Computed values

Within r²SCAN, rock-salt LiCl in Fm-3m (at 4.5 GPa) is found to have an electron effective mass of 0.42 m₀.

A two-dimensional (2D) nanosheet of WSSe was studied in GFN1-xTB (tight binding), where its electron effective mass equals 0.43 m₀.

Within PBE+D3(BJ), a sheet of Sb2Se2Te is found to have an electron effective mass of 0.12 m₀.

Within PW91, ScGaAl2N4 in Pm, #6 (+3.6% shear strain between [001] and [010]) is found to have an electron effective mass of 0.31 m₀.

Li7TaAs4 in C2/c was studied in LDA, where its electron effective mass equals 0.73 m₀.

MoSeTe in P-6m2, #187 (+1.5% biaxial strain in the (0001) plane, other dimensions held) was studied in LDA, where its electron effective mass equals 0.67 m₀.

Within rSCAN, CsAuO in Cmcm is found to have an electron effective mass of 0.93 m₀.

Within GGA-PBE, Na3SI in Pm-3m is found to have an electron effective mass of 0.28 m₀.

In2GaAl3P2N4 in P1, #1 (+1.2% biaxial strain in the (001) plane) was studied in GGA-PBE, where its electron effective mass equals 0.15 m₀.

Within optB88-vdW, HfPtS4 in P2/m (+1.6% biaxial strain in the (001) plane, other dimensions held) (remark: doubtful: the k-points may have missed a band edge, or a crossing of bands) is found to have an electron effective mass of 0.45 m₀.

MoCrO6 in Amm2 (+1.2% biaxial strain in the (001) plane) was studied in r²SCAN, where its electron effective mass equals 0.91 m₀.

zinc metasilicate (ZnSiO3) in R32, #155 was studied in PBE+D3(BJ), where its electron effective mass equals 0.31 m₀.

ZrSn2SiO8 in Cmm2, #35 was studied in GGA-PBEsol, where its electron effective mass equals 0.34 m₀.

As measured, GeBi4Te7 (P-3m1) has an electron mass of 0.27 m_e (298 K, conductivity mass, strongly degenerate n-type, plasma-edge reflectivity). Within r²SCAN, GeBi4Te7 in P-3m1, #164 (at 4 GPa) is found to have an electron effective mass of 0.05 m₀.

RbKCd2F6 in Fm-3m was studied in r²SCAN, where its electron effective mass equals 0.45 m₀.

AlBN2 in R3m, #160 (+0.5% uniaxial strain along [0001]) was studied in LDA, where its electron effective mass equals 0.41 m₀.

Ga3AlSb4 in R3m, #160 was studied in r²SCAN, where its electron effective mass equals 0.04 m₀.

WMoSe4 in P-6m2 was studied in PBE+D3(BJ), where its electron effective mass equals 0.49 m₀.

hafnium titanate (HfTiO4) in P21/m, #11 (on the lattice of HfZrO4) was studied in GGA-PBEsol, where its electron effective mass equals 1.14 m₀.

Al4Sb3Bi in P-4m2, #115 was studied in PW91, where its electron effective mass equals 0.05 m₀.

AlCl3 in C2/m (-2.4% biaxial strain in the (001) plane) was studied in PBE+D3, where its electron effective mass equals 1.13 m₀.

Within rVV10, ZrPtS4 in C2/m, #12 is found to have an electron effective mass of 0.39 m₀.

Within GGA-PBEsol, Ba2LaNbO6 in C2/m (+0.75% biaxial strain in the (010) plane) is found to have an electron effective mass of 0.77 m₀.

NbVS5 in Pmn21, #31 was studied in PBE+U, where its electron effective mass equals 0.76 m₀.